| formula | space group | case | method | work function [eV] | experiment |
|---|---|---|---|---|---|
| (0001)-oriented gold surface | R-3m, no. 166 | 14.3 Å film | DFT-r2SCAN | 5.19 | Au (Fm-3m): work function 4.9 eV (value at 0 K) |